First-principles data

1. monoclinic NiPdGaF<sub>6</sub> (C2/c): r²SCAN+U energy above hull 139 meV/atom, density 4.83 g/cm³
2. Cr2Pt8P (P4/mmm): DFT-r2SCAN volume 15.0 Å³/atom
3. triclinic CaBi<sub>6</sub>V<sub>4</sub>O<sub>20</sub> (P-1): DFT-r2SCAN elastic constant (C45) 10.3 GPa, elastic constant (C46) 3.0 GPa, elastic constant (C56) 7.4 GPa
4. BaGaSn (P3m1): DFT-r2SCAN absorption of a small sphere in water (400 to 700 nm) 13 μm²/μm³, absorption of a small sphere in water (700 to 1350 nm) 4.8 μm²/μm³